DFT results

formula & space group & system & method & remark & result \\
\hline
Li2PbTe3 & Imm2 & - & hybrid DFT (HSE06) & - & energy of formation -0.58 eV/atom \\
Sc$_2$ZrS$_4$ & Cmmm, orthorhombic & - & DFT (PBEsol) & without LO-TO splitting & top optical phonon 349 cm-1 \\
BaZn$_3$Al & I4mm, tetragonal & - & PET-OMat-S (machine-learned potential) & - & volume 23.1 Å³/atom \\
CZTSe & I-42m, tetragonal & [110] axis strained uniaxially by -2.4% & PET-OMAD-S (machine-learned potential) & - & lowest optical phonon at the zone centre (negative if imaginary) 57.73 cm⁻¹ \\
Sr$_6$Si$_2$N & Fm-3m, cubic & - & PET-OMAD-S (machine-learned potential) & without LO-TO splitting & top optical phonon 389 cm-1 \\
KNaCu2Te2 & C2/m & - & hybrid DFT (HSE06) & - & volume 26.7 Å³/atom \\
ordered Cd$_{0.75}$Mg$_{0.25}$S$_{0.25}$Te$_{0.75}$ & P3m1, trigonal & - & DFT (PBEsol) & - & volume 31.4 Å³/atom \\
KAgAsCl$_6$ & C2, monoclinic & - & DFT (r2SCAN) & - & lattice constant a 7.054 Å; lattice constant b 11.37 Å; density 2.739 g/cm³; mean distance to the nearest neighbour 2.480 Å; β of the conventional cell 95.04 ° \\
AgSnI$_3$ & P1, triclinic & - & SevenNet-l3i5+D3(BJ) (machine-learned potential) & doubtful: the cell is unstable against strain in DFT & shear modulus (Hill average) 7.32 GPa; Young's modulus (Hill average) 19.56 GPa; Poisson's ratio (Hill average) 0.336; longitudinal speed of sound in a polycrystal 2.273 km/s; transverse speed of sound in a polycrystal 1.130 km/s; elastic Debye temperature 115.2 K \\
MgZr3O & Pm-3m & - & BEEF-vdW & - & volume 18.6 Å³/atom \\
lanthanum fluoride selenide & R-3m, rhombohedral & - & DFT (PBEsol) & - & elastic constant C13 35.33 GPa; elastic constant C33 119.4 GPa; elastic constant C44 8.04 GPa; Poisson's ratio (Hill average) 0.361; longitudinal speed of sound in a polycrystal 3.977 km/s; transverse speed of sound in a polycrystal 1.855 km/s \\
SrZrRh$_2$ & P4/mmm, tetragonal & - & hybrid DFT (HSE06) & - & density of states within about 0.2 eV of the Fermi level 0.352 states/eV per atom; mean Fermi velocity 6.026 10⁵ m/s; shear modulus (Hill average) 41.30 GPa; Young's modulus (Hill average) 108.7 GPa; elastic constant C11 182.5 GPa; elastic constant C12 68.25 GPa \\
α-tantalum hemicarbide & P-3m1, trigonal & +3.6% shear, axes [11-20] and [1-100] & DFT (PBEsol) & without LO-TO splitting & top optical phonon 694 cm-1 \\
ordered Sn$_{0.5}$Si$_{0.25}$Ge$_{0.25}$Se$_2$ & P-1, triclinic & - & TPSSh & - & theoretical band gap 0.63 eV \\
CoPd$_3$Si$_8$ & Pm-3m, cubic & - & DFT (r2SCAN) & - & density of states within about 0.4 eV of the Fermi level 0.220 states/eV per atom \\
FeMn$_4$ & I4/m, tetragonal & - & HISS & not the ground state; doubtful & density of states within about 0.2 eV of the Fermi level 0.524 states/eV per atom \\
Y$_2$IrCuC & P4/mmm, tetragonal & - & hybrid DFT (HSE06) & - & theoretical band gap 0.00 eV \\
B$_2$NAs & P-4m2, tetragonal & [001] axis strained uniaxially by -0.8% & DFT (PBEsol) & - & theoretical band gap 0.00 eV \\
CaSc2In3 & P4/mmm & - & vdW-DF-cx & - & density of states within about 0.2 eV of the Fermi level 0.761 states/eV per atom \\
Fe2CoPt6Ni3 & C2/m & - & DFT (r2SCAN) & - & density 15.60 g/cm³; mean distance to the nearest neighbour 2.631 Å; lattice constant a 9.052 Å; lattice constant b 5.464 Å; lattice constant c 6.543 Å; β of the conventional cell 93.75 ° \\
YAgS$_2$ & Pmm2, orthorhombic & - & DFT (r2SCAN) & - & density 5.134 g/cm³; mean distance to the nearest neighbour 2.643 Å; lattice constant a 4.020 Å; lattice constant b 5.297 Å; lattice constant c 3.963 Å; mean distance from the S site to its first shell of neighbours 2.730 Å \\
ordered Ba$_{0.5}$Ca$_{0.5}$InAlTe$_4$ & P422, tetragonal & - & DD-r2SCANH & - & theoretical band gap 1.76 eV \\
NaCdIrH$_6$ & F-43m, cubic & - & HISS+SOC & - & theoretical band gap 5.15 eV \\
Nb5Cr & Cmmm & - & DFT (PBEsol) & - & density of states within about 0.2 eV of the Fermi level 1.271 states/eV per atom; shear modulus (Hill average) 33.03 GPa; Young's modulus (Hill average) 93.65 GPa; Poisson's ratio (Hill average) 0.418; longitudinal speed of sound in a polycrystal 5.191 km/s; transverse speed of sound in a polycrystal 1.952 km/s \\